DFT results

(11$\bar{2}$0)-oriented hexagonal Ni$_2$AsBi surface (P$\bar{6}$m2), film 3.8 angstroms in thickness; PET-OMat-S (machine-learned potential); surface energy 0.40 J/m2
akimotoite (magnesium metasilicate) (R$\bar{3}$), (0001)-oriented surface, film 9.1 angstroms in thickness; SevenNet-0 (machine-learned potential); surface energy 0.98 J/m2